Simulation summary

* ZrSi (Cmcm), vacancy-mediated Zr self-diffusion jump, 3.44 Å hop along (0, 0.29, -0.5) in fractional coordinates: DFT-PBEsol (remark: not checked against measurements) energy barrier Eb 4.85 eV
* wurtzite CdSe (P63mc), Ge_Se center: r2SCAN+rVV10 with HSE06 band edges (remark: spin-orbit coupling matters here, and is left out; may be too deep) (0/+2) charge transition level above the VBM 0.71 eV, (0/+2) charge transition level below the CBM 0.88 eV
* sinoite (Si2N2O), O_N-N_O, charge 0, C1 symmetry, local vibrational mode: the highest of 2, an asymmetric Si-N-Si stretch: HSE06 at r2SCAN's lattice (remark: its lab check passed, but had no case like this) harmonic wavenumber ν̃ 1375 cm^-1
* CH3/Mo(321), 1.11 nm² surface supercell: optB88-vdW//rev-vdW-DF2 mean adsorption energy (per adsorbate, negative for favorable adsorption) at a surface density of 0.9 nm⁻² -2.76 eV, mean adsorption energy (per adsorbate, negative for favorable adsorption) at a surface density of 3.6 nm⁻² -2.66 eV, mean adsorption energy (per adsorbate, negative for favorable adsorption) at a surface density of 5.4 nm⁻² -2.55 eV, mean adsorption energy (per adsorbate, negative for favorable adsorption) at a surface density of 7.2 nm⁻² -2.51 eV, mean adsorption energy (per adsorbate, negative for favorable adsorption) at a surface density of 9.0 nm⁻² -2.35 eV, mean adsorption energy (per adsorbate, negative for favorable adsorption) at a surface density of 9.9 nm⁻² -2.22 eV